the reactant complex of the gas-phase protolysis Ir(acac)(cod) + HCl → Ir(cod)Cl + Hacac, singlet; Hacac: acetylacetone (enol), acac: acetylacetonate, cod: 1,5-cyclooctadiene by ωB97M-V//ωB97X-D3(BJ) (remark: not checked against measurements) → enthalpy at 298 K with respect to the infinitely separated reactants -32.0 kJ/mol
intermediate in the gas-phase ligand-exchange reaction CoCl2 + Al(CH3)3 → Co(CH3)Cl + Al(CH3)2Cl, quartet, with both the old and the new bonds by PW6B95-D3(BJ)//ωB97X-D3(BJ) (remark: not checked against measurements) → enthalpy at 298 K with respect to the infinitely separated reactants -136.4 kJ/mol
pre-reactive complex for gas-phase ligand exchange between TaBr5 and SiH3N(CH3)2 to give Ta(N(CH3)2)Br4 and SiH3Br, spin multiplicity 1 by ωB97M-V//ωB97X-D3(BJ) (remark: not checked against measurements) → enthalpy at 298 K with respect to the infinitely separated reactants -77.4 kJ/mol
intermediate of the gas-phase silylation Ru(MeCp)2 + SiH4 → Ru(MeCp)(SiH3) + MeCpH, singlet, whose only reacting bonds are the old Ru-C and the new Ru-Si; MeCpH: 1-methylcyclopentadiene by PW6B95-D3(BJ)//ωB97X-D3(BJ) (remark: not checked against measurements) → enthalpy at 298 K with respect to the infinitely separated reactants 114.3 kJ/mol
complexed product pair [HfI3···SiI(NH2)3] from the reaction of HfI4 with Si(NH2)3 in the gas phase, doublet; second reactant: a molecular model of a K centre, which is a threefold Si with an unpaired electron; surface modeled: silicon nitride by PBE0-D3(BJ)//ωB97X-D3(BJ) (remark: not checked against measurements; strong spin-orbit coupling is left out) → enthalpy at 298 K with respect to the infinitely separated reactants -142.3 kJ/mol
exit-channel complex of the gas-phase HfCl4 + SiH2Cl2 → Hf(SiHCl2)Cl3 + HCl silylation, spin multiplicity 1 by r2SCAN-D4//ωB97X-D3(BJ) (remark: not checked against measurements) → enthalpy at 298 K with respect to the infinitely separated reactants 166.1 kJ/mol
the product complex of the gas-phase ligand exchange CuCl + SiH2I2 → CuI + SiH2ClI, singlet by ωB97M-V//ωB97X-D3(BJ) (remark: not checked against measurements) → enthalpy at 298 K with respect to the infinitely separated reactants -141.3 kJ/mol
product complex of the gas-phase reaction Hf(CH3O)3Cp + HOSiH2OSiH2OH → Hf(OSiH2OSiH2OH)(CH3O)3 + CpH, singlet; path: direct proton transfer from the second OH; second reactant: a molecular model of a pair of neighbouring silanols; surface modeled: silica by PW6B95-D3(BJ)//ωB97X-D3(BJ) (remark: not checked against measurements) → enthalpy at 298 K with respect to the infinitely separated reactants -77.3 kJ/mol